Calculations on (001)-oriented polar orthorhombic Hf0.5Zr0.5O2 (space group Pca2_1) between short-circuited titanium-terminated TiN(111) electrodes (8 cation planes thick, ordered alloy, rock-salt TiN strained to fit the film, abrupt single-domain model, polarization counted from cubic fluorite, with Al in place of the metal of the electrode's first plane at its top interface) with PBEsol on r2SCAN+rVV10 geometries (remark: not checked against measurements; electrons in the film probably pin an interface's barrier; such voltages were far off in lab checks, mostly with the wrong sign) yield a built-in voltage (top electron barrier minus bottom, at zero displacement field) of -0.14 V.

With PBEsol on r2SCAN+rVV10 geometries, we obtain for a wurtzite-phase Al0.67Sc0.33N (0001) layer between two grounded Ti-terminated TiN (111) contacts (8 cation planes thick, ordered alloy with zigzag chains of the rarer cation, rock-salt TiN strained to fit the film, single domain, with 1/3 O added for each outermost cation at its top interface) (remark: not checked against measurements; the electrode is strained by up to 5.6%; an interface reacted; sensitive to spin; carriers spilled into the film in r2SCAN+rVV10, so barriers and fields reflect a pinned band edge, not the interface; such voltages were far off in lab checks, mostly with the wrong sign) a built-in voltage (top electron barrier minus bottom, at zero displacement field) of -0.47 V.

With RPBE on r2SCAN+rVV10 geometries, we obtain for a shorted capacitor of polar (Pca21) Hf0.5Zr0.5O2 (111) between Pt(111) electrodes (6 cation planes thick, ordered alloy, fcc Pt strained to fit the film, abrupt single-domain model, polarization counted from cubic fluorite, with 1/2 O added and 1/2 H added for each outermost cation at its top interface) (remark: not checked against measurements; an electrode reconstructed; such voltages were far off in lab checks, mostly with the wrong sign) a built-in voltage (top electron barrier minus bottom, at zero displacement field) of 0.41 V.

Calculations on the Pt(111)/wz-Al0.67Sc0.33N(0001)/Pt(111) heterostructure under short-circuit conditions (8 cation planes thick, ordered alloy with zigzag chains of the rarer cation, fcc Pt strained to fit the film, single domain, with 1/3 F added for each outermost cation at its top interface) with RPBE on r2SCAN+rVV10 geometries (remark: not checked against measurements; an interface reacted; such voltages were far off in lab checks, mostly with the wrong sign) yield a built-in voltage (top electron barrier minus bottom, at zero displacement field) of -0.44 V.

Calculations on a shorted capacitor of wurtzite AlN (0001) on Pt(111) and under Ti-ended TiN(111) (8 cation planes thick, fcc Pt and rock-salt TiN strained to fit the film, abrupt single-domain model) with LDA on r2SCAN+rVV10 geometries (remark: not checked against measurements; an electrode reconstructed; such voltages were far off in lab checks, mostly with the wrong sign) yield a built-in voltage (top electron barrier minus bottom, at zero displacement field) of -0.97 V.

With RPBE on r2SCAN+rVV10 geometries, we obtain for a ferroelectric Pca2_1 Hf0.5Zr0.5O2(111) film sandwiched between Ru(0001) electrodes under short-circuit conditions (6 cation planes thick, ordered alloy, hcp Ru strained to fit the film, abrupt single-domain model, polarization counted from cubic fluorite, with Sn in place of all the outermost cations at its top interface) (remark: not checked against measurements; such voltages were far off in lab checks, mostly with the wrong sign) a built-in voltage (top electron barrier minus bottom, at zero displacement field) of 0.34 V.

With TASK on r2SCAN+rVV10 geometries, we obtain for a ferroelectric Pca2_1 ZrO2(001) film sandwiched between W(110) electrodes under short-circuit conditions (8 cation planes thick, bcc W strained to fit the film, abrupt single-domain model, polarization counted from cubic fluorite, with 1/2 F added for each outermost cation at its top interface) (remark: not checked against measurements; such voltages were far off in lab checks, mostly with the wrong sign) a built-in voltage (top electron barrier minus bottom, at zero displacement field) of -0.22 V.

Calculations on a ferroelectric Pca2_1 Hf0.5Zr0.5O2(001) film sandwiched between W(110) electrodes under short-circuit conditions (8 cation planes thick, ordered alloy, bcc W strained to fit the film, abrupt single-domain model, polarization counted from cubic fluorite, with Nb in place of all the outermost cations and 1/2 O added for each outermost cation at its top interface) with r2SCAN+rVV10 (remark: not checked against measurements; such voltages were far off in lab checks, mostly with the wrong sign) yield a built-in voltage (top electron barrier minus bottom, at zero displacement field) of -0.10 V.

Calculations on a shorted capacitor of polar (Pca21) Hf0.5Zr0.5O2 (001) between Mo(110) electrodes (8 cation planes thick, ordered alloy, bcc Mo strained to fit the film, abrupt single-domain model, polarization counted from cubic fluorite, with Ta in place of all the outermost cations and 1/2 O added for each outermost cation at its top interface) with TASK on r2SCAN+rVV10 geometries (remark: not checked against measurements; such voltages were far off in lab checks, mostly with the wrong sign) yield a built-in voltage (top electron barrier minus bottom, at zero displacement field) of 0.26 V.

Calculations on a shorted capacitor of polar (Pca21) HfO2 (001) between Ti-ended TiN(111) electrodes (8 cation planes thick, rock-salt TiN strained to fit the film, abrupt single-domain model, polarization counted from cubic fluorite, with 1/2 O removed and 1/2 F added for each outermost cation at its top interface) with r2SCAN+rVV10 (remark: not checked against measurements; such voltages were far off in lab checks, mostly with the wrong sign) yield a built-in voltage (top electron barrier minus bottom, at zero displacement field) of -0.04 V.

Calculations on a shorted capacitor of polar (Pca21) ZrO2 (001) between Mo(110) electrodes (8 cation planes thick, bcc Mo strained to fit the film, abrupt single-domain model, polarization counted from cubic fluorite, with 1/2 O removed for each outermost cation at its top interface) with LDA on r2SCAN+rVV10 geometries (remark: not checked against measurements; such voltages were far off in lab checks, mostly with the wrong sign) yield a built-in voltage (top electron barrier minus bottom, at zero displacement field) of -0.18 V.

Calculations on a ferroelectric Pca2_1 HfO2(001) film sandwiched between W(110) electrodes under short-circuit conditions (8 cation planes thick, bcc W strained to fit the film, abrupt single-domain model, polarization counted from cubic fluorite, with 1 O added for each outermost cation at its top interface) with RPBE on r2SCAN+rVV10 geometries (remark: not checked against measurements; such voltages were far off in lab checks, mostly with the wrong sign) yield a built-in voltage (top electron barrier minus bottom, at zero displacement field) of -0.09 V.

With PBEsol on r2SCAN+rVV10 geometries, we obtain for a shorted capacitor of polar (Pca21) HfO2 (111) between Ru(0001) electrodes (6 cation planes thick, hcp Ru strained to fit the film, abrupt single-domain model, polarization counted from cubic fluorite, with 1/2 O removed and 1/2 N added for each outermost cation at its top interface) (remark: not checked against measurements; such voltages were far off in lab checks, mostly with the wrong sign) a built-in voltage (top electron barrier minus bottom, at zero displacement field) of -0.18 V.